α-cristobalite SiO₂(101) slab bearing 4.9 single silanols (≡Si-OH) per square nanometer of surface, band of the O-H stretch of hydrogen-bonded OH bonded to Si (the lower in wavenumber of 2 such; one mode per cell) at the reacting site after the step O-SiMe3* + SiH2(NEt2)2 → O-SiH2(NEt2)* + SiMe3(NEt2) (earlier: SiMe3(NMe2) binds at O-H and loses NMe2 as HNMe2), 1.6 nm² cell
functional: GGA-PBEsol
remark: such values missed their lab check in r2SCAN+rVV10; the product may have lower forms
harmonic wavenumber: 2463 cm-1